DFT results

Within optB88-vdW, V substituting for Sn (site 2 of 2) in SnS2 [R-3m] (1 in 12) (remark: doubtful: it includes the strain energy of another functional's geometry) is found to have a substitution energy E_sub of -1.06 eV.

Within r²SCAN, the (11-20) rhombohedral MgSc4AgZn2 surface [R-3m] (9.6 Å thin film) is found to have a surface formation energy of 1.32 J m-2.